- tetragonal Pd6Au2Zn3Cd [I4mm]: HSE06 hybrid DFT ΔEf -0.53 eV atom⁻¹